Simulation summary

| Compound | Theory | Remark | Result |
|---|---|---|---|
| largely disordered MgSr on amorphous ZrO2 with 7 O/nm² between them | r²SCAN | a learned potential made the glass | work function of the parted electrode 3.536 eV |
| HfTa gate on a-ZrO2 | r²SCAN | a learned potential made the glass | work function of the parted electrode 3.665 eV; unrelaxed work of separation 4.203 J/m² |
| crystalline Zr3HfN4 gate on a-HfSiO4, interfacial oxygen 7 nm⁻² | r²SCAN | a learned potential made the glass | work function of the parted electrode 4.326 eV |
| crystalline Ti3Re gate on a-ZrO2 | r²SCAN | a learned potential made the glass | work function of the parted electrode 4.130 eV; unrelaxed work of separation 4.458 J/m² |